First-principles data

We ran r2SCAN+rVV10 on RbAu2Sb2 (C2/m) and found that its density is 9.04 g/cm^3, its E_compound − E_competing phases is 17 meV atom⁻¹, its cohesive energy of the solid is 3.11 eV per atom and its DOS(EF) is 0.31 per eV per atom. We ran DFT (r2SCAN) on Hf2MnIr (Fm-3m) and found that its density is 15.22 g/cm^3, its cohesive energy of the solid is 6.38 eV per atom and its DOS(EF) is 0.14 per eV per atom. We ran DFT (r2SCAN) on PrNiGe3 (Cmmm, no. 65) and found that its density is 7.33 g/cm^3, its E_compound − E_competing phases is 7 meV atom⁻¹ and its DOS(EF) is 0.27 per eV per atom. We ran DFT (r2SCAN) on BaCaTi2O6 (Pmm2, no. 25) and found that its density is 4.95 g/cm^3, its E_compound − E_competing phases is 30 meV atom⁻¹ and its cohesive energy of the solid is 6.45 eV per atom. When CaZn2As2 (P-3m1) is calculated with DFT (r2SCAN), the density is 5.12 g/cm^3, the E_compound − E_competing phases is -95 meV atom⁻¹ and the cohesive energy of the solid is 2.96 eV per atom. In experiments on it, the density is 5.06 g/cm³ (CaAl2Si2 type, X-ray density, X-ray diffraction). When Bi2NiO6 (P42/mnm, no. 136) is calculated with DFT (r2SCAN), the density is 8.42 g/cm^3, the E_compound − E_competing phases is 56 meV atom⁻¹ and the cohesive energy of the solid is 3.89 eV per atom. We ran r2SCAN+rVV10 on La3Zn9Al2 (Immm, no. 71) and found that its density is 6.53 g/cm^3, its E_compound − E_competing phases is 54 meV atom⁻¹, its cohesive energy of the solid is 2.89 eV per atom and its DOS(EF) is 0.51 per eV per atom. When hcp zinc (non-spin-polarized) is calculated with r2SCAN+rVV10, the density is 7.71 g/cm^3, the cohesive energy of the solid is 1.68 eV per atom and the DOS(EF) is 0.177 per eV per atom. When Zn (P63/mmc) is measured, the cohesive energy is 131 kJ/mol (heat of atomization). When Zn (hcp, P63/mmc) is measured, the density is 7.1 g/cm³ (298 K). When germanium monoselenide (GeSe) (Cmcm, no. 63) is calculated with r2SCAN+D4, the density is 4.74 g/cm^3, the E_compound − E_competing phases is 21 meV atom⁻¹ and the DOS(EF) is 0.07 per eV per atom. As measured, GeSe (Pnma) has a density of 5.6 g/cm³. We ran DFT (PBEsol) on Ni3Sn-type Ni3In and found that its density is 9.66 g/cm^3, its E_compound − E_competing phases is 18 meV atom⁻¹ and its DOS(EF) is 1.15 per eV per atom. We ran r2SCAN+rVV10 on potassium pentaselenide (K2Se5) (P212121, no. 19) and found that its density is 3.87 g/cm^3, its E_compound − E_competing phases is 9 meV atom⁻¹ and its cohesive energy of the solid is 2.88 eV per atom. We ran DFT (r2SCAN) on KAg7Cd4Ge4S16 (P1) and found that its density is 4.51 g/cm^3, its E_compound − E_competing phases is 29 meV atom⁻¹ and its cohesive energy of the solid is 3.24 eV per atom. When TaGa (P4/mmm, no. 123) is calculated with r2SCAN+rVV10, the density is 12.90 g/cm^3, the E_compound − E_competing phases is 171 meV atom⁻¹, the cohesive energy of the solid is 5.86 eV per atom and the DOS(EF) is 0.40 per eV per atom. When NiPtSn4 (P4/mmm, no. 123) is calculated with DFT (r2SCAN), the density is 9.40 g/cm^3, the E_compound − E_competing phases is 19 meV atom⁻¹, the cohesive energy of the solid is 4.17 eV per atom and the DOS(EF) is 0.33 per eV per atom. We ran DFT (r2SCAN) on HfZr3O (R3, no. 146) and found that its density is 8.23 g/cm^3, its E_compound − E_competing phases is 2 meV atom⁻¹, its cohesive energy of the solid is 6.47 eV per atom and its DOS(EF) is 0.30 per eV per atom. When YNiSn (Pnma, no. 62) is calculated with DFT (r2SCAN), the density is 7.28 g/cm^3, the E_compound − E_competing phases is -40 meV atom⁻¹, the cohesive energy of the solid is 4.72 eV per atom and the DOS(EF) is 0.52 per eV per atom. We ran DFT (r2SCAN) on AgAsSe2 (R-3m, no. 166) and found that its density is 6.59 g/cm^3, its E_compound − E_competing phases is 69 meV atom⁻¹ and its cohesive energy of the solid is 2.78 eV per atom. When LiC12 (P6/mmm) is calculated with r2SCAN+D4, the density is 2.26 g/cm^3, the E_compound − E_competing phases is 3 meV atom⁻¹ and the DOS(EF) is 0.13 per eV per atom. When BiAl(BO3)2 (C2, no. 5) is calculated with DFT (r2SCAN), the density is 4.35 g/cm^3, the E_compound − E_competing phases is 25 meV atom⁻¹ and the cohesive energy of the solid is 5.96 eV per atom. When Cs4Au (Cmmm) is calculated with r2SCAN+rVV10, the density is 2.98 g/cm^3, the E_compound − E_competing phases is 19 meV atom⁻¹, the cohesive energy of the solid is 1.50 eV per atom and the DOS(EF) is 0.71 per eV per atom. When CaTl2P2 (P63/mmc) is calculated with hybrid DFT (HSE06), the density is 6.53 g/cm^3 and the E_compound − E_competing phases is 131 meV atom⁻¹. When In2Se3 (P-3m1) is calculated with r2SCAN+rVV10, the density is 5.99 g/cm^3, the E_compound − E_competing phases is 20 meV atom⁻¹ and the cohesive energy of the solid is 3.33 eV per atom. Experiment gives In2Se3 (P63/mmc) a density of 5.67 g/cm³. Experiment gives In2Se3 (phase not stated) a cohesive energy of 3.05 eV per atom (heats of formation). When Y4CS3 (Cmmm) is calculated with r2SCAN+rVV10, the density is 4.82 g/cm^3, the cohesive energy of the solid is 6.27 eV per atom and the DOS(EF) is 0.26 per eV per atom. We ran DFT (r2SCAN) on TbPt2Sn (P63/mmc, no. 194) and found that its density is 13.72 g/cm^3, its E_compound − E_competing phases is -26 meV atom⁻¹ and its DOS(EF) is 0.45 per eV per atom. We ran r2SCAN+rVV10 on Sr2CuZn2 (C2/m, no. 12) and found that its density is 4.70 g/cm^3, its E_compound − E_competing phases is 24 meV atom⁻¹, its cohesive energy of the solid is 2.42 eV per atom and its DOS(EF) is 0.58 per eV per atom. We ran r2SCAN+rVV10 on RbInSb (P-3m1) and found that its density is 3.98 g/cm^3, its E_compound − E_competing phases is 187 meV atom⁻¹, its cohesive energy of the solid is 2.41 eV per atom and its DOS(EF) is 0.10 per eV per atom. We ran r2SCAN+rVV10 on catangasite (Ca3Ga3TaSi2O14) (P321, no. 150) and found that its density is 4.69 g/cm^3, its E_compound − E_competing phases is 16 meV atom⁻¹ and its cohesive energy of the solid is 6.15 eV per atom. When it is measured, the density is 4.63 g/cm³ (langasite type, single crystal, 298 K). When Cu3Au-type PaIr3 is calculated with r2SCAN+rVV10, the density is 20.19 g/cm^3, the E_compound − E_competing phases is -234 meV atom⁻¹, the cohesive energy of the solid is 8.30 eV per atom and the DOS(EF) is 0.42 per eV per atom. When Cu32Hg15MnO64 (I-4) is calculated with r2SCAN+U, the density is 8.25 g/cm^3 and the E_compound − E_competing phases is 74 meV atom⁻¹. We ran DFT (r2SCAN) on Mn8Ni9Al18Bi (C2/m, no. 12) and found that its density is 5.74 g/cm^3, its E_compound − E_competing phases is 101 meV atom⁻¹, its cohesive energy of the solid is 4.14 eV per atom and its DOS(EF) is 0.40 per eV per atom. When SmAg3Se3 (R-3, no. 148) is calculated with DFT (r2SCAN), the density is 6.95 g/cm^3 and the E_compound − E_competing phases is 13 meV atom⁻¹. When K4Na4W7MoO24 (P4mm, no. 99) is calculated with r2SCAN+rVV10, the density is 7.08 g/cm^3, the E_compound − E_competing phases is 0 meV atom⁻¹, the cohesive energy of the solid is 5.88 eV per atom and the DOS(EF) is 0.18 per eV per atom.